## B4AsP3 (Cm, #8)
GFN1-xTB (tight binding) results
conduction-band effective mass: 0.57 m0

## NiCr4AgS8 (F-43m, #216)
LDA results
net magnetization: 0.6 Bohr magnetons per atom

## C4O6 (P2_1/c, #14)
SevenNet-0+D3(BJ) (machine-learned potential) results
remark: doubtful: it relaxed to a cell whose proportions differ from the given one's by over 8%
average volume per atom: 11 Å³/atom

## Sr2LiNS (P4/mmm, #123), at the lattice parameters of LiCa2NS
HSE results
remark: doubtful
calculated minimum vertical band gap: 0.827 eV

## Si5C (P3m1, #156), at 6 GPa
LDA results
average volume per atom: 16 Å³/atom

## P2Se (P2_1/m, #11), under biaxial strain of -1.5% in the (001) plane
r2SCAN+D3(BJ) results
lowest ω_opt(Γ) (< 0 if imaginary): 84.39 1/cm

## Al2BaGe2O8 (P-3, #147)
PET-OMat-S (machine-learned potential) results
incompressibility: 75 GPa

## Al2GaScN4 (P-42m, #111), under biaxial strain of +1.5% in the (001) plane
HSE06+BSE results
BSE refractive index at 589 nm: 2.431

## BiInBa (P3m1, #156)
GGA-PBEsol results
incompressibility: 31 GPa

## SnMnAgCuSe4 (I-4, #82)
PET-OMat-S (machine-learned potential) results
remark: without LO-TO splitting
highest-frequency Γ mode without LO–TO splitting: 211 1/cm

## AgZn3Ba4Ge4 (I-42m, #121)
MS2 results
calculated VBM–CBM gap: 0.0 eV

## Sn2ScLiO6 (R3, #146), +2.4% strain along [0001], no Poisson relaxation
rigid-ion Morse (force field) results
lowest ω_opt(Γ) (< 0 if imaginary): 157.7 1/cm

## GaInSe3 (Cmc2_1, #36)
PET-OMat-S+D3(BJ) (machine-learned potential) results
incompressibility: 34 GPa

## SnAg (Amm2, #38)
r²SCAN results
average volume per atom: 23 Å³/atom

## hexagonal close-packed Ir
r²SCAN results
unit-cell parameter a: 2.730 angstrom
c lattice constant: 4.420 angstrom
mass density: 22.37 g/cm³
avg. NN distance rNN: 2.714 angstrom
shortest Ir–X distance (X in the first shell): 2.714 angstrom
longest center-to-vertex distance in the Ir coordination polyhedron: 2.730 angstrom
measured: Ir (fcc, Fm-3m): density 22.4 g/cm³ (293 K)

## Bi2Au2K3Cs (Pm, #6)
r²SCAN results
remark: doubtful
average ε∞: 7.699
mean long-wavelength refractive index: 2.775